{"formula": "CsLaIn2I6", "sg": "R3", "case": "Cd substituting for In (site 1 of 2), 25% Cd", "xc": "r2SCAN+rVV10", "net spin moment of the cell [μB]": 1, "largest spin moment on one atom [μB]": 0.309}
{"formula": "InGa3P2As2", "sg": "Amm2", "case": "Sn replacing As (Sn_As), 1/8 substitution", "xc": "PBEsol+D3", "remark": "doubtful", "net spin moment of the cell [μB]": 0.000, "largest spin moment on one atom [μB]": 0.000}
{"formula": "Ba2LaTaO6", "sg": "R-3", "case": "Ca replacing Ta (Ca_Ta), 1/4 substitution", "xc": "rSCAN", "net spin moment of the cell [μB]": 3, "largest spin moment on one atom [μB]": 0.376}
{"formula": "SrPuO4", "sg": "R-3m", "case": "Ta replacing Pu (Ta_Pu), 1/4 substitution", "xc": "PBEsol", "net spin moment of the cell [μB]": 5, "largest spin moment on one atom [μB]": 2.255}
{"formula": "GeCu2O4", "sg": "C2/c", "case": "Nb replacing Ge (Nb_Ge), 1/4 substitution", "xc": "SCAN0", "remark": "doubtful", "net spin moment of the cell [μB]": 0.250, "largest spin moment on one atom [μB]": 0.743}
{"formula": "VP2O7", "sg": "P1", "case": "neutral O-site vacancy (v_O) (site 1 of 4), 40 atoms/cell", "xc": "LDA", "net spin moment of the cell [μB]": 6, "largest spin moment on one atom [μB]": 2.074}
{"formula": "rock-salt PbSe", "sg": "Fm-3m", "case": "Te substituting for Pb, 1 in 16", "xc": "rev-vdW-DF2", "remark": "doubtful", "net spin moment of the cell [μB]": 0.250, "largest spin moment on one atom [μB]": 0.072}
{"formula": "In2HfSiO7", "sg": "Cm", "case": "Pb replacing In (Pb_In), 1/6 substitution", "xc": "r2SCAN", "net spin moment of the cell [μB]": 1, "largest spin moment on one atom [μB]": 0.252}
{"formula": "trirutile MgBi2O6", "case": "Fe replacing Bi (Fe_Bi), 1/8 substitution", "xc": "r2SCAN", "net spin moment of the cell [μB]": 3, "largest spin moment on one atom [μB]": 2.453}
{"formula": "Ba2Sc2O5", "sg": "P4/mmm", "case": "Y substituting for Ba (8-fold site), 1 in 8", "xc": "AM05", "remark": "doubtful", "net spin moment of the cell [μB]": 0.181, "largest spin moment on one atom [μB]": 0.008}
{"formula": "RbInBiH", "sg": "R3m", "case": "neutral Bi vacancy, 32-atom cell", "xc": "r2SCAN", "remark": "doubtful: the moment doesn't fit the electron count, so bands are partly filled on this k-mesh", "net spin moment of the cell [μB]": 0.556, "largest spin moment on one atom [μB]": 0.020}
{"formula": "K5AgO2Cl2", "sg": "Cmmm", "case": "neutral K-site vacancy (V_K) (13-fold site), 30 atoms/cell", "xc": "r2SCAN+D4", "net spin moment of the cell [μB]": 1, "largest spin moment on one atom [μB]": 0.169}
{"formula": "chalcopyrite silver aluminum disulfide", "sg": "I-42d", "case": "Er dopant on an Ag site, sublattice concentration 1/8", "xc": "PBEsol", "remark": "doubtful", "net spin moment of the cell [μB]": 1.932, "largest spin moment on one atom [μB]": 2.092}
{"formula": "Sc2CrSbO8", "sg": "Cmmm", "case": "Ca replacing Sc (Ca_Sc), 1/8 substitution", "xc": "r2SCAN+rVV10", "remark": "doubtful: the moment doesn't fit the electron count, so bands are partly filled on this k-mesh", "net spin moment of the cell [μB]": 3.927, "largest spin moment on one atom [μB]": 1.043}
{"formula": "pyrite-type PbO2", "case": "Al replacing Pb (Al_Pb), 1/16 substitution", "xc": "PBEsol", "net spin moment of the cell [μB]": 1.064, "largest spin moment on one atom [μB]": 0.457}
{"formula": "CuSiO3", "sg": "Pmma", "case": "Ca replacing Cu (Ca_Cu), 1/8 substitution", "xc": "PBEsol", "remark": "not the ground state", "net spin moment of the cell [μB]": 7, "largest spin moment on one atom [μB]": 0.695}
{"formula": "monoclinic wolframite ScNbO4", "case": "Cd replacing Nb (Cd_Nb), 1/4 substitution", "xc": "PBEsol", "net spin moment of the cell [μB]": 3, "largest spin moment on one atom [μB]": 0.473}
{"formula": "ZnCrAlS4", "sg": "Imma", "case": "neutral antisite Al on the Zn sublattice (Al_Zn), 28 atoms/cell", "xc": "TASK", "net spin moment of the cell [μB]": 13, "largest spin moment on one atom [μB]": 3.172}
{"formula": "Ca2SnO4", "sg": "Pbam", "case": "vanadium replacing Ca, 1/8 substitution", "xc": "optB86b-vdW", "net spin moment of the cell [μB]": 2.937, "largest spin moment on one atom [μB]": 2.481}
{"formula": "BaTiO3", "sg": "C2221", "case": "Lu substituting for Ba (site 1 of 2), 1 in 6", "xc": "PBEsol", "remark": "doubtful", "net spin moment of the cell [μB]": 0.113, "largest spin moment on one atom [μB]": 0.018}
{"formula": "LuScB2O6", "sg": "R-3", "case": "neutral Lu-site vacancy (V_Lu), 40 atoms/cell", "xc": "LDA", "net spin moment of the cell [μB]": 2.971, "largest spin moment on one atom [μB]": 0.255}
{"formula": "CuI2O6", "sg": "P21", "case": "Cr replacing Cu (Cr_Cu), 1/4 substitution", "xc": "BLYP", "remark": "doubtful: the moment doesn't fit the electron count, so bands are partly filled on this k-mesh", "net spin moment of the cell [μB]": 4.354, "largest spin moment on one atom [μB]": 2.685}
{"formula": "Ba2Ag2Se3", "sg": "P-1", "case": "neutral antisite Ag on the Se sublattice (Ag_Se) (4-fold site), 28 atoms/cell", "xc": "r2SCAN", "net spin moment of the cell [μB]": 1, "largest spin moment on one atom [μB]": 0.077}
{"formula": "thortveitite-type In2Ge2O7", "case": "Cr replacing In (Cr_In), 1/6 substitution", "xc": "r2SCAN+rVV10", "net spin moment of the cell [μB]": 3, "largest spin moment on one atom [μB]": 2.567}
{"formula": "Mn2GeI6", "case": "neutral antisite Mn on the Ge sublattice (Mn_Ge) in a sheet, 36 atoms/cell", "xc": "PBEsol", "remark": "not the ground state", "net spin moment of the cell [μB]": 45, "largest spin moment on one atom [μB]": 4.512}
{"formula": "BaMnZnF6", "sg": "P312", "case": "neutral Xe interstitial, 27-atom cell", "xc": "r2SCAN", "net spin moment of the cell [μB]": 15, "largest spin moment on one atom [μB]": 4.593}
{"formula": "NaAlPb2O6", "sg": "R3", "case": "neutral antisite Al on the Pb sublattice (Al_Pb) (site 2 of 2), 40 atoms/cell", "xc": "r2SCAN", "net spin moment of the cell [μB]": 1, "largest spin moment on one atom [μB]": 0.232}
{"formula": "M'-YTaO4", "case": "Rh replacing Ta (Rh_Ta), 1/4 substitution", "xc": "r2SCAN", "net spin moment of the cell [μB]": 2, "largest spin moment on one atom [μB]": 1.008}
{"formula": "Han purple (BaCuSi2O6)", "sg": "I4/mmm", "case": "neutral Si-site vacancy (V_Si), 40 atoms/cell", "xc": "r2SCAN", "net spin moment of the cell [μB]": 0.000, "largest spin moment on one atom [μB]": 0.161}
{"formula": "TaPt2Se6", "sg": "P-3m1", "case": "V substituting for Ta, 1 in 4", "xc": "HSE06+D3(BJ)", "remark": "doubtful: differences from other cells or methods may come from unequal k-meshes, smearings or other settings", "net spin moment of the cell [μB]": 2.125}
{"formula": "Na2SVO4F3", "sg": "P-1", "case": "neutral vanadium-site vacancy (v_V) (site 1 of 2), 44 atoms/cell", "xc": "PBEsol", "net spin moment of the cell [μB]": 3, "largest spin moment on one atom [μB]": 0.885}
{"formula": "PuSi2", "sg": "P6/mmm", "case": "neutral Si-site vacancy (V_Si), 36 atoms/cell", "xc": "LDA", "remark": "not the ground state; doubtful", "net spin moment of the cell [μB]": 63.19}